GGA-PBE gives orthorhombic CsGeI₂Br (Pmmm) (under biaxial strain of +1.6% in the (001) plane) a volume per atom of 41.7 Å^3/atom.
PW91 predicts that Ta2Nb2CN3 (P-6m2) (remark: doubtful) has a density of states within about 0.2 eV of the Fermi energy of 0.379 states/eV per atom.
GGA-PBEsol predicts that orthorhombic Al₄PAs₃ (Pmm2) (under biaxial strain of -0.8% in the (001) plane) has a longest P bond length in the first coordination shell of 2.390 angstrom and a lattice strain Δd/d0 of the (001) planes of 0.812 %.
PBE+rVV10L predicts that cubic Ni₄FeYO₈ (F4̄3m) has a density of states within about 0.4 eV of the Fermi energy of 0.408 states/eV per atom, a near-EF spin polarization of 84.86 % and a largest on-site spin moment of 3.515 Bohr magnetons.
LDA predicts that Sb2IrCoO6 (P4mm) has a magnetic moment per atom of 0.28 μ_B/atom.
HSE06 predicts that a sheet of PtSTe has a calculated E_gap of 0.00 eV.
PBE+D3(BJ) gives orthorhombic HAlO₂ (Cmc2₁) (under biaxial strain of +1.6% in the (010) plane) an ε(0) of 8.0.
GW (G₀W₀@PBE) gives orthorhombic SnGeS₂ (Pmc2₁) a calculated lowest direct bandgap of 1.540 eV.
GGA-PBE gives tetragonal MnSrSi₂ (I4/mmm) a magnetic moment per atom of 0.53 μ_B/atom.
PET-OMAD-S (machine-learned potential) gives HfCu (Pm-3m) a G_VRH of 31.68 GPa, a modulus of elasticity (Hill average) of 87.70 GPa, an energy per atom referenced to the Cm structure of 32.70 meV per atom, a Poisson's ratio (Voigt–Reuss–Hill average) of 0.384, an isotropic aggregate VP of 3.703 km/s and a transverse wave speed cT in a polycrystalline solid of 1.605 km/s.
PBE+D3(BJ) predicts that monoclinic MoW₃Te₈ (Pm) has a ΔHf of -0.12 eV per atom.
GGA-PBE predicts that hexagonal Cd₂Ca (P6/mmm) has a calculated E_gap of 0.00 eV.
HSE06 gives cubic double perovskite strontium magnesium tungstate a calculated lowest direct bandgap of 4.198 eV. Experimentally, Sr2MgWO6 (I4/m) has an optical gap of 3.6 eV (onset of absorption, approximate).
GGA-PBEsol predicts that monoclinic AlB₂N₂As (Cm) has a density of states within about 0.2 eV of the Fermi energy of 0.148 states/eV per atom.
PET-MAD-S 1.6 (machine-learned potential) gives a two-dimensional crystal of antimony telluride a mean in-plane stiffness (2D Young's modulus) of 44.35 N/m.
vdW-DF predicts that WNbAl10 (P312) (-2% uniaxial strain along [0001]) (remark: doubtful) has a density of states within about 0.4 eV of the Fermi energy of 0.295 states/eV per atom.
GGA-PBEsol predicts that hexagonal SiGe (P6₃/mmc) (2 GPa) has a density of states within about 0.2 eV of the Fermi energy of 0.361 states/eV per atom, a mean carrier speed at the Fermi energy of 11.17 10⁵ m/s and a ΔH relative to the wurtzite (B4) phase of 191.2 meV per atom.
GGA-PBE gives orthorhombic Sn₃SiO₈ (Cmmm) a lattice parameter a of 6.595 angstrom, a cell length b of 6.614 angstrom, a c of 6.214 angstrom, a density of 6.275 g cm⁻³, an average nearest-neighbor distance of 1.929 angstrom and a shortest Sn–neighbor distance in the first coordination shell of 2.032 angstrom.
GGA-PBEsol predicts that orthorhombic GeSi₂C₂Sn (Imm2) has a density of states within about 0.2 eV of the Fermi energy of 0.246 states/eV per atom.
GGA-PBEsol gives a sheet of Al2SeS (on the lattice of Ga2SeS) (remark: without LO-TO splitting) a maximum zone-center phonon frequency (no LO-TO splitting) of 471 cm-1.
BKS (force field) gives low cristobalite (silica) a softest optical mode frequency at q = 0 (negative if unstable) of 103.6 cm-1.
GGA-PBEsol gives monoclinic PtIrSi₂ (P2₁/m) (under biaxial strain of -0.75% in the (100) plane) a lattice parameter a of 5.446 angstrom, a cell length b of 3.524 angstrom, a c of 5.989 angstrom, a density of 12.81 g cm⁻³, an average nearest-neighbor distance of 2.401 angstrom and a shortest Ir–neighbor distance in the first coordination shell of 2.389 angstrom.
SevenNet-0 (machine-learned potential) gives rhombohedral CSi₃ (R3m) a G_VRH of 44.74 GPa, a modulus of elasticity (Hill average) of 117.5 GPa, an elastic constant C11 of 150.6 GPa, an elastic constant C12 of 59.88 GPa, an elastic constant C13 of 84.95 GPa and an elastic constant C33 of 209.4 GPa.
GGA-PBE gives tetragonal Ti₄CaSrBa₂O₁₂ (I4/mmm) (remark: doubtful: it includes the strain energy of another functional's geometry) a ΔHf of -3.06 eV per atom.
r²SCAN gives Nb4AsP3 (C2) (+1.5% biaxial strain in the (010) plane) (remark: doubtful) a density of states within about 0.2 eV of the Fermi energy of 0.106 states/eV per atom.
GGA-PBEsol gives tetragonal MoZrN₂ (P4/mmm) a ΔHf of -1.07 eV per atom.
PET-OMat-S (machine-learned potential) predicts that tetragonal ZnMgO₂ (P4/mmm) (under biaxial strain of -1.5% in the (100) plane) has a volume per atom of 9.7 Å^3/atom.
GGA-PBEsol gives a sheet of GeSb2Te4 (+1.5% biaxial strain in its plane) an average nearest-neighbor distance of 2.965 angstrom, a distance between the outermost atomic planes of 10.79 angstrom, a shortest Ge–neighbor distance in the first coordination shell of 2.817 angstrom and a longest Ge bond length in the first coordination shell of 2.817 angstrom.
Stillinger-Weber (force field) gives trigonal HgCdSSe (P3m1) (under biaxial strain of -3% in the (0001) plane) (remark: without LO-TO splitting) a maximum zone-center phonon frequency (no LO-TO splitting) of 354 cm-1.
GGA-PBE gives rhombohedral Al₂RhTi (R3̄m) a calculated E_gap of 0.00 eV.
GGA-PBEsol predicts that monoclinic Hf₂N₂O (C2/c) (under biaxial strain of -3% in the (001) plane) has a me* of 0.66 m0.
PBE+D3(BJ)-ATM+SOC gives tetragonal hafnium silicon selenide (P4/nmm) (under biaxial strain of +2% in the (001) plane) (remark: without LO-TO splitting) a maximum zone-center phonon frequency (no LO-TO splitting) of 335 cm-1.